Simulation summary

[MS2] Ba2V2Te2O11 (P21/m, No. 11): cell length a = 7.522 Å, cell parameter along the b axis = 7.666 Å, c lattice constant = 9.612 Å, angle β between lattice vectors a and c = 93.83 °